Calculated properties

RPBE predicts that Si substituting for Ti at the coincidence interface of C54 TiSi2(001) with N-terminated TiN(111) (one antisite atom per 1.38 nm², matched at 7:19 surface cells, rotated by 4.2°, TiN strained by -3.1% and -3.6%, with a the shortest axis and c the longest) (remark: the same calculation in r2SCAN missed its lab check; an idealized interface, with no sites tried inside the TiN; may depend strongly on the coverage; the fracture surfaces are metastable; the host has moments that may be an artifact; the conductor would break within itself first) has a per-antisite change in the ideal work of separation (Rice–Wang), TiSi2 fracture surface, negative if embrittling of -2.00 eV.

PBEsol predicts that silicon substituted on an Mo site at the coincidence interface of tetragonal MoSi2(110) with O-terminated low (α) quartz SiO2(0001) (9:7 surface-cell coincidence at 19° rotation, SiO2 strained by 4.4% and 4%, one antisite atom per 1.59 nm²) (remark: the same calculation in r2SCAN missed its lab check; an idealized interface, with no sites tried inside the SiO2; the partner has distorted; the conductor would break within itself first; the fracture surfaces are metastable; the bare oxygen-rich face may have a lower form) has a per-antisite change in the ideal work of separation (Rice–Wang), MoSi2 fracture surface, negative if embrittling of -0.76 eV.